DFT results

hydroxylated m-HfO2(-111) slab with 2.3 singly coordinated and 2.3 bridge-bonded OH groups per nm² of surface, Hf atom (in C6H17HfN2; bonded to H and 2 N, and to 2 O of the surface) of the adsorbed product of the step O-Hf(NEtMe)3* → O-HfH(NEtMe)2* + MeN=CHMe (earlier: Hf(NEtMe)4 binds at O-H and loses NEtMe as HNEtMe), adsorbate coverage of 0.76 per nm² by r2SCAN on r2SCAN+rVV10 geometries (remark: the product may have lower forms) => atoms-in-molecules (AIM) charge on Hf in the ground state 2.36 e, Bader charge of Hf with the core hole (hole charge included) 2.38 e, Bader electrons gained by the adsorbate upon core-hole creation (overestimates the charge transfer) 0.41